DFT results

Crystal & Space group & Case & Theory & Remark & Result \\
\hline
As substituting for Si at the coincidence interface of tetragonal MoSi2(110) with N-terminated wurtzite AlN(000-1) & - & preferred site, area per solute 0.71 nm², surface cell ratio 4:9, relative rotation 0.1°, residual AlN strain -2.8% / -3.1% & r²SCAN & an idealized interface, with no sites tried inside the AlN & shortest As-N distance from the solute 1.98 Å; shortest As-Mo distance from the solute 2.56 Å; Bader charge of the As solute -0.13 e; Voronoi volume of the As solute 16.6 Å³ \\
amorphous In-Ga-Zn-O (In:Ga:Zn = 3:1:1) & - & O atom (bonded to 4 In at 2.13 to 2.29 Å), sample 6, generated by quenching, no defect introduced & r²SCAN & such values missed their lab check; a learned potential made the glass & quadrupole coupling C_Q of ¹⁷O -3.24 MHz; field-gradient asymmetry η 0.56 \\
amorphous In-Ga-Zn-O (In:Ga:Zn = 2:2:1) & - & mean spectrum of 8 random O atoms, sample 8, generated by quenching, no defect introduced, smeared by 1 eV, energy axis anchored to the peak position measured for ZnO & r²SCAN with half a core hole & such values missed their lab check; a learned potential made the glass & onset of the O K-edge absorption (where the cross-section reaches 0.25 Mb) 531.96 eV; centroid of the O K-edge absorption (over 528 to 548 eV) 538.86 eV; peak energy of the O K-edge absorption (1st of 2 peaks) 534.3 eV; peak energy of the O K-edge absorption (2nd of 2 peaks) 538.4 eV \\
wurtzite aluminum nitride & P6_3mc, No. 186 & Ir_Al defect, spin-polarized, total moment 0 μB at charge state +2 and 1 μB at charge state +1 & HISS & this method missed its lab check & transition level above valence band (+2/+1) 1.88 eV; transition level below conduction band (+2/+1) 4.74 eV \\
the aqueous equilibrium [Ge(C2O4)(OH)3(H2O)]⁻ + C2H2O4 ⇌ [Ge(C2O4)2(OH)(H2O)]⁻ + 2 H2O & - & ligand, in any protonation state: oxalate & ωB97M-V/SMD//B3LYP-D4 with 12 explicit outer waters & not checked against measurements, and ωB97M-V/SMD's mean absolute error on binding constants is 2.5 log units & log10 of the equilibrium constant at 25 °C 5.1; standard Gibbs energy of reaction at 25 °C -29.1 kJ/mol \\
low-cristobalite SiO2(101) (single-silanol coverage: 4.9 nm⁻²) & - & band of the Hf-O stretch of OH bonded to Hf (mixed with the bend of OH bonded to Hf; the 3rd highest in wavenumber of 3 such; 2 modes per cell) at the reacting site before the step Hf-O-H* + ZnEt2 → Hf-O-ZnEt* + C2H6 (earlier: HfCl4 binds at O-H and loses Cl as HCl, then H2O replaces the grafted group's Cl with OH, releasing HCl (three times)), cell covering 1.6 square nanometres & r²SCAN+rVV10 & - & mean length of the stretching bonds 2.016 Å; Cartesian force constant between the bond's two atoms (along the bond) 15.1 eV/Å²; share of the named motion in the band 61 % \\
MoP & P-6m2 & dissolved Pd, rich limits set by the pure elements or spontaneous vacancies, ignoring other compounds & r²SCAN & this method missed its lab check; this route is in doubt & equilibrium activation energy of diffusion by Mo vacancies, from its most stable site (Mo-rich) 5.96 eV; equilibrium activation energy of diffusion by Mo vacancies, from its most stable site (P-rich) 4.55 eV \\
A-type lanthanum(III) oxide & - & S_O-V_O complex, lowest-energy structure on the migration pathway & HSE06 & not checked against measurements & lowest principal value of the elastic dipole (positive if it expands the crystal) (charge +2, Fermi level at the valence band top) 13.0 eV; middle principal value of the elastic dipole (positive if it expands the crystal) (charge +2, Fermi level at the valence band top) 15.5 eV; highest principal value of the elastic dipole (positive if it expands the crystal) (charge +2, Fermi level at the valence band top) 17.4 eV \\
alpha-gallium(III) nitride & - & P_N-Ga_i complex, net magnetization 0 μB (q = +3), 1 μB (q = +2), metastable geometry for q = +2 & HSE06 & one charge is never the lowest (negative U); from an extrapolated curve; such barriers missed their lab check, and real ones can be far lower & classical capture barrier from the configuration-coordinate curves (electron capture at charge +3) 0.09 eV \\
near-interface Si dangling bond with one Si–Si and two Si–O back bonds in a stack of SiO2 on Si0.75Ge0.25(110) coherently strained to Si & - & 1.4 Å into the amorphous SiO2 from interface 1, total charge 0, reaction: Si• + H2S → Si-SH + H & LC-ωPBE & one path at one site in one model; the bonds that change differ from those named; the released atom ends up bonded, not free; an end point may not be fully relaxed; more than one step, with one saddle converged; the path dips below its start; not checked against measurements & forward barrier 0.36 eV \\
SiH2Cl on Si-terminated tetragonal WSi2(112) with 4.0 N(CH3)2 nm⁻² preadsorbed & - & 1.24 nm² of surface per periodic cell & RPBE//rev-vdW-DF2 & the same calculation in rev-vdW-DF2 missed its lab check on clean surfaces & formation energy (against SiH4(g), HCl(g) and H2(g)) -0.20 eV; change in adsorption energy from the clean surface (positive if weaker) 1.00 eV \\
lone Sn adatom at a step of Mo(110) whose edge runs along a close-packed row & - & - & transition-state theory on PBEsol with r²SCAN+rVV10's prefactor & the same calculation in r2SCAN+rVV10 missed its lab check on barriers & rate per path of descending the step by a hop (25 °C) 0.0066 s⁻¹; rate per path of descending the step by a hop (100 °C) 5.3 s⁻¹; rate per path of descending the step by a hop (250 °C) 11000 s⁻¹; rate per path of descending the step by a hop (400 °C) 750000 s⁻¹ \\